First-principles data

InAlB2N4 (Pm), +3% biaxial strain in the (010) plane, other dimensions held / PBE (remark: doubtful: the gap is so narrow that the bands may be inverted) / hole conductivity effective mass (directional harmonic mean): 0.248 m_0
ordered Cd0.5Zn0.5In2O4 (F-43m, no. 216), uniaxial strain ∥ [001]: +1.5% / PBEsol (remark: doubtful) / hole conductivity effective mass (directional harmonic mean): 2.574 m_0
barium tin oxide (BaSnO2) (P4mm, no. 99) / optB88-vdW / hole conductivity effective mass (directional harmonic mean): 0.986 m_0 / Hill-averaged shear modulus GH: 18.84 GPa / Hill Young's modulus EH: 50.56 GPa / c11: 86.51 GPa / c12: 77.63 GPa
BaGe6N8 (Imm2, no. 44) / PBE (remark: doubtful) / hole conductivity effective mass (directional harmonic mean): 1.255 m_0
strontium stannate (SrSnO3) (R-3, no. 148), lattice fixed to that of CdSnO3 / PBE / hole conductivity effective mass (directional harmonic mean): 2.267 m_0
SnSi4C5 (P3m1), +2% uniaxial strain along [1-100] / PBEsol / hole conductivity effective mass (directional harmonic mean): 0.597 m_0 / strain energy: 5.223 meV per atom / uniaxial normal stress (compression negative): 7.481 GPa
zinc orthovanadate (Zn3V2O8) (Cmce, no. 64), +2.4% biaxial strain parallel to (100) / r2SCAN (remark: doubtful) / hole conductivity effective mass (directional harmonic mean): 1.536 m_0
InGa3N4 (Cm) / PBE / hole conductivity effective mass (directional harmonic mean): 0.299 m_0